{"compound": "zinc-blende ZnS", "method": "r2SCAN+rVV10", "formation energy per atom [eV per atom]": -0.97, "measured": "formation enthalpy -205.98 kJ/mol (sphalerite, 298.15 K)"}
{"compound": "trigonal Sn3HgCa2As2Se2", "space_group": "P-3m1, trigonal", "method": "r2SCAN+rVV10", "formation energy per atom [eV per atom]": -0.81}
{"compound": "rhombohedral YLuSeS", "space_group": "R3m, rhombohedral", "method": "DFT-PBEsol", "formation energy per atom [eV per atom]": -1.92}
{"compound": "triclinic MoV2O7", "space_group": "P-1, triclinic", "method": "r2SCAN+U", "formation energy per atom [eV per atom]": -2.20}
{"compound": "monoclinic AlPt3Fe2", "space_group": "P21/m, monoclinic", "method": "DFT-r2SCAN", "formation energy per atom [eV per atom]": -0.60}
{"compound": "trigonal V14Ta3S32", "space_group": "P3m1, trigonal", "method": "DFT-r2SCAN", "formation energy per atom [eV per atom]": -1.11}
{"compound": "orthorhombic SnCaSr", "space_group": "Pnma, orthorhombic", "method": "r2SCAN+rVV10", "formation energy per atom [eV per atom]": -0.82}
{"compound": "Y4Mg3S9", "space_group": "I41/amd", "method": "DFT-r2SCAN", "formation energy per atom [eV per atom]": -2.08}
{"compound": "ZrBe2", "space_group": "P6/mmm", "method": "DFT-r2SCAN", "formation energy per atom [eV per atom]": -0.19}
{"compound": "monoclinic B2TeF6", "space_group": "P21, monoclinic", "method": "r2SCAN+rVV10", "formation energy per atom [eV per atom]": -2.65}
{"compound": "tetragonal BiSnW12Ta9", "space_group": "I4/mmm, tetragonal", "method": "DFT-r2SCAN", "formation energy per atom [eV per atom]": -0.08}
{"compound": "K2NaInSb2", "space_group": "Ibam", "method": "DFT-r2SCAN", "formation energy per atom [eV per atom]": -0.62}
{"compound": "triclinic NbTa12Y3O36", "space_group": "P1, triclinic", "system": "no spin", "method": "r2SCANh", "formation energy per atom [eV per atom]": -3.21}
{"compound": "orthorhombic Co3ZrHfScSi3", "space_group": "Pna21, orthorhombic", "method": "DFT-r2SCAN", "formation energy per atom [eV per atom]": -0.80}
{"compound": "orthorhombic PbIn3AuLi", "space_group": "Cmcm, orthorhombic", "method": "DFT-r2SCAN", "formation energy per atom [eV per atom]": -0.21}
{"compound": "SmNiGe", "space_group": "Pnma", "system": "no spin", "method": "DFT-r2SCAN", "formation energy per atom [eV per atom]": -0.78}
{"compound": "monoclinic ZrPbCa2O6", "space_group": "P21/c, monoclinic", "method": "DFT-r2SCAN", "formation energy per atom [eV per atom]": -2.77}
{"compound": "InBO3", "space_group": "R32", "method": "DFT-r2SCAN", "formation energy per atom [eV per atom]": -2.20}
{"compound": "rhombohedral La2Rb2S3", "space_group": "R-3m, rhombohedral", "method": "r2SCAN+rVV10", "formation energy per atom [eV per atom]": -1.93}
{"compound": "tetragonal BaK2GeTe4", "space_group": "P-421c, tetragonal", "method": "DFT-r2SCAN", "formation energy per atom [eV per atom]": -1.09}
{"compound": "trigonal Th2Sc3CsSe6", "space_group": "P-3m1, trigonal", "method": "DFT-r2SCAN", "formation energy per atom [eV per atom]": -1.78}
{"compound": "cubic Ac2Te2O7", "space_group": "Fd-3m, cubic", "method": "DFT-r2SCAN", "formation energy per atom [eV per atom]": -2.19}
{"compound": "monoclinic W5Ta2", "space_group": "C2/m, monoclinic", "method": "DFT-r2SCAN", "formation energy per atom [eV per atom]": -0.09}
{"compound": "SiC", "space_group": "P-6m2", "method": "DFT-HSE06", "formation energy per atom [eV per atom]": -0.21, "measured": "SiC (phase not stated): formation enthalpy -65.3 kJ/mol (298 K)"}